We ran DD-RSH-CAM on a Li substitutional on Si in GeSi3 [P-4m2, #115] (ordered alloy, host site 2g (neighbors: 2 × Si, 2 × Ge, ⟨d⟩ = 2.38 Å)) (remark: this charge state isn't settled) and found that its distance between Li and its nearest neighbor Si in the +1 charge state is 2.48 angstrom and its displacement of Li from the lattice site in charge state +1 is 0.46 angstrom.